Simulation summary

a free-standing (001) slab of monoclinic (P21/c) ZrO2 with 8 cation layers (pristine surfaces, 2D lattice optimized, areas of the initial as-cut cell) was studied in r2SCAN+rVV10 (remark: this method missed its lab check), where its (d_1,2 − d_bulk)/d_bulk for cation planes numbered from the surface (mean over both sides of the slab) equals 0.6 %, its (d_2,3 − d_bulk)/d_bulk for cation planes numbered from the surface (mean over both sides of the slab) equals 3.8 %, its (d_3,4 − d_bulk)/d_bulk for cation planes numbered from the surface (mean over both sides of the slab) equals 1.1 % and its (d_4,5 − d_bulk)/d_bulk for cation planes numbered from the surface (mean over both sides of the slab) equals 3.2 %.
Within ωB97X-D3(BJ), gaseous Sn(SH)⁺ (singlet, cation of: (sulfanyl)tin) is found to have a harmonic frequency 1 of 3 (lowest to highest) of 416 cm⁻¹, a harmonic frequency 2 of 3 (lowest to highest) of 570 cm⁻¹ and a harmonic frequency 3 of 3 (lowest to highest) of 2682 cm⁻¹.
Within PBE0-D3(BJ)/SMD//B3LYP-D4, the aqueous cleavage of the Ge-O bond of GeF3-OSiH3 (a cluster model of SiGe's oxide) by HF (3 further explicit waters, etchant at 1 mol/L, associative path) (remark: this method missed its lab check; no saddle was found, so a constrained structure stands in for it; in ωB97M-V/SMD it lies below a neighboring minimum, so is no barrier from that side) is found to have a G_rel of the 1st TS (forming Ge–O bond, 25 °C, zero at separated reactants) of 33.1 kJ/mol.
Within optB88-vdW//r2SCAN+rVV10, the reaction CoCp(CO)2 → CoCp(CO)2* (between the inhibitors; CoCp(CO)2 = dicarbonyl(cyclopentadienyl)cobalt) at a full inhibitor layer of (dimethylamino)trimethylsilane (bound by SiMe3(NMe2) → SiC5H14N* + ½ H2; 1.9 per nm²) on clean ruthenium (0001) surface (cell footprint 1.57 nm²) (remark: not checked against measurements; the inhibitors move aside, over an unknown barrier; the top may be a constrained point on the way into the layer) is found to have a transition-state level, with the zero of energy at the separated reactants of 0.46 eV and an Ea from the adsorbed state of 0.96 eV.
gaseous Al(NCO)3 (name: tris(isocyanato)aluminium) was studied in ωB97X-D3(BJ), where its Al(center)–N(ligand) distance equals 1.748 Å and its N-Al-N bond angle equals 120 degrees.
the aqueous cleavage of the Si-H bond of Si(BH3⁻)(SiH3)(OH)-H (a cluster model of silicon with boron) by F⁻ (3 additional explicit water molecules, 1 M etchant, associative pathway, not the lowest path found) was studied in PBE0-D3(BJ)/SMD//B3LYP-D4 (remark: this method missed its lab check; continuum solvation is poor at so high a charge), where its ΔG‡(25 °C, largest rise from reactants or any earlier minimum) equals 110.8 kJ/mol.
the TS of the oxidative addition RhCl(CO)2(g) + H2(g) → RhH2Cl(CO)2(g) (singlet channel, step 2 out of 2) was studied in ωB97X-D3(BJ), where its modulus of the imaginary frequency ω‡ equals 301 cm⁻¹ and its overall charge on the first reactant's atoms by Hirshfeld (stockholder) partitioning equals 0.05 e.
Within r²SCAN, an In atom (neighbours O at 2.01, 2.06, 2.08 and 2.09 Å; nearest metal Ga at 3.20 Å; 2.88 Å from the defect) at interstitial H (charge 0; as H on metal; nearest metals Zn at 1.7 Å, Ga at 2.0 Å, In at 2.9 Å, In at 3.0 Å and Ga at 3.2 Å) in amorphous oxide with a metal composition of In:Ga:Zn = 2:1:2 (remark: a learned potential made the glass; the structure isn't a minimum in HSE06; this form is never the stable one in HSE06) is found to have a s-orbital spin population in the atom's PAW sphere of -0.001 electrons, a p-projected spin density integrated over the atomic PAW sphere of -0.001 electrons and a d-orbital spin population in the atom's PAW sphere of 0.000 electrons.
LiIrGa2 [Fm-3m] (r2SCAN structure) was studied in r2SCAN + Boltzmann transport with a constant relaxation time (remark: this method missed its lab check on Hall coefficients for a constant mean free path), where its ordinary low-field Hall coefficient RH at 295 K (negative for electrons) equals 1.06 ×10⁻¹⁰ m³/C.
Within LC-ωPBE-D3(BJ)/SMD//B3LYP-D4 with no outer waters, NbO(OH)3(H2O)2 + C2H5NO2 = NbO(C2H4NO2)(OH)2(H2O) + 2 H2O (aqueous) (ligand, in any protonation state: glycinate) (remark: not checked against measurements, and ωB97M-V/SMD's mean absolute error on binding constants is 8.1 log units) is found to have a log_10 K (25 °C) of 8.0.
CO adsorbed on Si(100)-(2×1), with one Cl on each dimer atom (coverage 0.85 per nm², intact) was studied in RPA@PBEsol//r2SCAN+rVV10 (remark: not checked against measurements), where its adsorbate binding energy Eb (more negative = stronger binding) equals -0.08 eV.
A Br atom (bonded to Si of the surface) of reacted Br2 (split into Br (on Ge) and Br (on Si)) on Si0.5Ge0.5(100)-(2×1), with one H on each dimer atom (coverage 0.82 per nm²) was studied in r2SCAN ΔSCF on r2SCAN+rVV10 geometries (remark: not checked against measurements; one random arrangement of the alloy; other products may be lower), where its ΔBE(Br 3d5/2) vs. Br bonded to Br in Br2(g) equals -3.44 eV, its Br 3d5/2 XPS shift, initial-state part (ref. Br bonded to Br in Br2 gas) equals -1.27 eV and its final-state effect on the bromine 3d5/2 core-level shift from bromine bonded to another Br atom in an isolated Br2 molecule equals -2.17 eV.
adsorbed C2H4 on a fluorinated monoclinic HfO2 (-111) surface carrying 18.3 F atoms per nm² (molecularly adsorbed at 0.76 per nm²) was studied in RPBE-D3//r2SCAN+rVV10 (remark: not checked against measurements; the surface is metastable, as it has a lower form), where its adsorbate binding energy Eb (more negative = stronger binding) equals -0.29 eV.
a free-standing (010) film of 10 cation layers cut from θ (C2/m) Al2O3 (indexed on a 11.8 × 2.9 × 5.6 Å cell, bare) was studied in r2SCAN+rVV10 (remark: not checked against measurements; the k-mesh can miss a band edge), where its ionization energy averaged over both surfaces equals 6.64 eV, its electron affinity referenced to the mean vacuum level of the two surfaces equals 3.14 eV and its theoretical energy gap (counting any surface states) equals 3.50 eV.
Reacted ZrCp(NMe2)3 (turned into C11H24N3Zr (with H from the slab, on O)) on OH-terminated α-cristobalite SiO2(101) bearing 4.9 single Si–OH groups per square nanometer (surface concentration Γ = 0.61 nm⁻²) was studied in r2SCAN on r2SCAN+rVV10 geometries (remark: other products may be lower), where its adsorbate-induced vacuum level shift relative to the adsorbate-free surface equals -0.84 eV.
MoCl5 adsorbed on a full inhibitor layer of ethanol (bound by EtOH → C2H5O* + ½ H2; 4.2 per nm²) on clean platinum (111) surface (cell footprint 1.67 nm²) was studied in transition-state theory on rev-vdW-DF2//r2SCAN+rVV10 (remark: not checked against measurements; the reference layer relaxed to a lower form; with estimated vibrations), where its kB T² d ln k_des/dT for molecular desorption at 400 °C equals 0.70 eV, its lg(k_des/s⁻¹), molecular desorption, T = 250 °C equals 11.3 and its lg(k_des/s⁻¹), molecular desorption, T = 400 °C equals 12.9.